Computed values

Mg₂ZnO₃ (Immm, no. 71), (001) facet, 9.1 Å thick layer by PBE -> electron affinity 3.05 eV
bronze-phase titanium dioxide, (001) facet, 12.4 Å thick layer by r2SCAN -> electron affinity 4.26 eV; vs expt.: TiO2 (rutile, P42/mnm): electron affinity = 4 eV (single crystal, vacuum-reduced n-type, derived using Au work function 4.9 eV, Au Schottky barrier height)
BiSbTe3, sheet by SCAN -> electron affinity 4.54 eV
B₃As₂Sb (Imm2, no. 44), (100) facet, 3.5 Å thick layer by LDA -> electron affinity 4.44 eV
Al₅GaSe₃S₃, ultrathin sheet by PBE (remark: doubtful) -> electron affinity 3.79 eV
TiSnO4 (Cmmm), (010) surface, 13.3 Å film by r2SCAN -> electron affinity 5.35 eV
vanadium tetrafluoride, O_F center (1-fold site) in a sheet, dopant: O, 6.25% by PBE+U (remark: doubtful) -> electron affinity 6.75 eV
cesium triiodide (Pnma, no. 62), (001) facet, 10.5 Å thick layer by HSE06 -> electron affinity 3.92 eV
zinc-blende aluminum phosphide (F4̄3m, no. 216), (110) facet, 7.7 Å thick layer by PBE -> electron affinity 4.40 eV
AgP₂BiSe₆, ultrathin sheet by HSE06 (remark: doubtful) -> electron affinity 3.99 eV
α-Al2O3 (R-3c), (0001) surface, 6.5 Å film by LDA -> electron affinity 2.33 eV; vs expt.: Al2O3 (amorphous): electron affinity = 3 eV
rutile-type silica, (110) facet, 12.0 Å thick layer by PBE -> electron affinity 4.10 eV; vs expt.: SiO2 (amorphous): electron affinity = 0.9 eV (298 K)